Simulation summary

the study of doping limits (r2SCAN, against HSE06's band edges) gives LiBaCuSiTe4 in #82 a n-type doping limit below the conduction-band bottom of 0.81 eV.

the study of doping limits (r2SCAN, against HSE06's band edges) gives B4C in Cm a n-type doping limit below the conduction-band bottom of 2.33 eV, a p-type doping limit above the valence-band top of -0.58 eV and a lower doping limit of -0.58 eV.

the study of doping limits (r2SCAN+rVV10, against HSE06's band edges) gives α-germanium monosulfide a n-type doping limit below the conduction-band bottom of 0.38 eV.

the study of doping limits (r2SCAN+rVV10, against HSE06's band edges) gives Cs2NaSbBr6 in Fm-3m a n-type doping limit below the conduction-band bottom of 1.80 eV.

the study of doping limits (r2SCAN+rVV10, against HSE06's band edges) predicts that Li12HgCd5S12 in P-42m has a n-type doping limit below the conduction-band bottom of 1.01 eV, a p-type doping limit above the valence-band top of 0.89 eV and a lower doping limit of 0.89 eV.

the study of doping limits (r2SCAN+rVV10, against HSE06's band edges) gives antimony triselenide (Sb2Se3) in #14 a n-type doping limit below the conduction-band bottom of 0.11 eV.

the study of doping limits (r2SCAN, against HSE06's band edges) predicts that Li2TiBr2Cl4 in #136 has a n-type doping limit below the conduction-band bottom of 0.49 eV.

the study of doping limits (r2SCAN, against HSE06's band edges) gives SrCaCuSF3 in #129 a n-type doping limit below the conduction-band bottom of 1.87 eV.